Calculated properties

| formula | system | method | remark | tilt of the tails from the surface normal [degrees] |
|---|---|---|---|---|
| bare tetragonal SrTiO3(001), SrO-ended | ordered monolayer of C6H6O (R-OH → RO* + H*, R = phenyl, H* on a surface anion), 1-molecule cell, 3.3 molecules/nm² | rev-vdW-DF2 | this kind of calculation missed its lab check; such tilts were far too large | 47 |